{"compound": "gas-phase Sb(NCO)₃ fragmentation yielding Sb(NCO)₂ and NCO", "method": "r2SCAN-D4//ωB97X-D3(BJ)", "remark": "not checked against measurements", "bond dissociation energy D_0 [eV]": 3.28}
{"compound": "gas-phase dissociation Nb(SiMe3)Cl4 → NbCl4 + SiMe3", "method": "B2GP-PLYP-D3(BJ)//ωB97X-D3(BJ)", "remark": "not checked against measurements", "bond dissociation energy D_0 [eV]": 1.80}
{"compound": "gas-phase dissociation CoCp(thf) → CoCp + THF", "system": "thf: tetrahydrofuran", "method": "B2GP-PLYP-D3(BJ)//ωB97X-D3(BJ)", "remark": "not checked against measurements", "bond dissociation energy D_0 [eV]": 1.17}
{"compound": "the gas-phase dissociation NiH(iPr-amd) → NiH + iPr-amd", "system": "iPr-amd: N,N'-diisopropylacetamidinato", "method": "ωB97M-V//ωB97X-D3(BJ)", "remark": "not checked against measurements", "bond dissociation energy D_0 [eV]": 2.95}
{"compound": "gas-phase dissociation TeMePh → TePh + CH3", "method": "CCSD(T)//ωB97X-D3(BJ)", "remark": "not checked against measurements", "bond dissociation energy D_0 [eV]": 2.16}
{"compound": "gas-phase dissociation MnCp(CO)(PH3) → MnCp(CO) + PH3", "method": "ωB97M-V//ωB97X-D3(BJ)", "remark": "not checked against measurements; a ground state's spin is unsure", "bond dissociation energy D_0 [eV]": 0.58}
{"compound": "gas-phase dissociation SiF3(NHtBu) → SiF3 + NHtBu", "method": "CCSD(T)//ωB97X-D3(BJ)", "remark": "not checked against measurements", "bond dissociation energy D_0 [eV]": 4.92}
{"compound": "gas-phase dissociation SbMe2(NHtBu) → SbMe(NHtBu) + CH3", "method": "PBE0-D3(BJ)//ωB97X-D3(BJ)", "remark": "not checked against measurements", "bond dissociation energy D_0 [eV]": 2.38}
{"compound": "gas-phase dissociation PtCl2(cod) → PtCl2 + cod", "system": "cod: 1,5-cyclooctadiene", "method": "ωB97M-V//ωB97X-D3(BJ)", "remark": "not checked against measurements", "bond dissociation energy D_0 [eV]": 3.33}
{"compound": "gas-phase dissociation MoCl4(thf)2 → MoCl4(thf) + THF", "system": "thf: tetrahydrofuran", "method": "r2SCAN-D4//ωB97X-D3(BJ)", "remark": "not checked against measurements", "bond dissociation energy D_0 [eV]": 0.71}
{"compound": "gas-phase dissociation CoFCl(tmeda) → CoFCl + tmeda", "system": "tmeda: tetramethylethylenediamine", "method": "PBE0-D3(BJ)//ωB97X-D3(BJ)", "remark": "not checked against measurements", "bond dissociation energy D_0 [eV]": 2.24}
{"compound": "gas-phase dissociation CrO2(OEt)2 → CrO2(OEt) + OEt", "method": "ωB97M-V//ωB97X-D3(BJ)", "remark": "not checked against measurements; the double hybrid and the other functionals disagree; a structure keeps a stray imaginary mode", "bond dissociation energy D_0 [eV]": 2.76}
{"compound": "gas-phase dissociation Zr(NMe2)3(OSiH3) → Zr(NMe2)3 + SiH3O", "method": "r2SCAN-D4//ωB97X-D3(BJ)", "remark": "not checked against measurements", "bond dissociation energy D_0 [eV]": 5.63}
{"compound": "the gas-phase dissociation AsMe2(SiMe3) → AsMe2 + SiMe3", "method": "B2GP-PLYP-D3(BJ)//ωB97X-D3(BJ)", "remark": "not checked against measurements", "bond dissociation energy D_0 [eV]": 2.83}
{"compound": "gas-phase dissociation Co(NH2)(cod) → Co(NH2) + cod", "system": "cod: 1,5-cyclooctadiene", "method": "PBE0-D3(BJ)//ωB97X-D3(BJ)", "remark": "not checked against measurements", "bond dissociation energy D_0 [eV]": 2.07}
{"compound": "gas-phase dissociation MnCp(CO)2(NCMe) → Mn(CO)2(NCMe) + Cp", "system": "NCMe: acetonitrile", "method": "r2SCAN-D4//ωB97X-D3(BJ)", "remark": "not checked against measurements; the double hybrid and the other functionals disagree", "bond dissociation energy D_0 [eV]": 4.08}